Within r2SCANh, Al₂GaSb₃ [P3m1] (P3m1 site ordering, fraction of unlike pairs = 17%) (remark: doubtful: it includes the strain energy of another functional's geometry) is found to have an energy relative to the ordered P63mc structure of -0.864 meV atom⁻¹.

Within PET-OMat-S (machine-learned potential), SbSeBr [P3m1] (P3m1 order with 25% unlike pairs) (remark: doubtful: it includes the strain energy of another functional's geometry) is found to have an energy relative to the ordered P63mc structure of 154.7 meV atom⁻¹.

Within r2SCAN+D3(BJ), Ga₂TeS [P3m1] (P3m1 site ordering, fraction of unlike pairs = 33%) is found to have an energy relative to the ordered P63mc structure of 0.701 meV atom⁻¹.

Ga₂TeSe [P6̄m2] was studied in r2SCAN0 (remark: doubtful: it includes the strain energy of another functional's geometry), where its energy relative to the ordered P63mc structure equals -0.023 meV atom⁻¹.